Calculated properties

[r2SCAN on HSE06 geometries] monoclinic HfO2 in P21/c, Pd atom occupying a Hf lattice site, charge -3, spin 1/2, about C1 symmetry, nucleus: Hf with 7 O at 1.95 to 2.29 Å, 3.67 Å from the atom with the most spin: local spin population from Voronoi analysis = 0.009 electrons
[HSE06] 4H-SiC in P63mc, Pt interstitial, 4H polytype, charge +1, spin 1/2, about C1 symmetry, nucleus: Si with 4 C at 1.85 to 1.93 Å and 1 Pt at 2.53 Å, 1.87 Å from the atom with the most spin: local spin population from Voronoi analysis = 0.011 electrons, integrated s spin density inside the atomic PAW sphere = -0.002 electrons, l = 1 component of the spin population in the atom's PAW sphere = -0.005 electrons, d-projected spin magnetization within the atom's PAW sphere = 0.007 electrons